Q: What does DFT (PBEsol) give for Rh(ads) on the CsCl-type RhAl(100) surface (Al termination) (ideal cut, lowest-energy termination) (remark: not checked against measurements; this ideal face wouldn't be stable in equilibrium)?
A: The effective formation energy E$_f$,eff at T = 300 °C, referenced to the stoichiometric bulk is -0.17 eV.

Q: What does RPBE give for Si_Rh-V_Rh pair in Rh$_2$Si (Pnma, orthorhombic) (remark: the same calculation in r2SCAN missed its lab check on diffusion in compounds)?
A: The effective defect formation energy in the stoichiometric compound at 300 °C is 3.59 eV.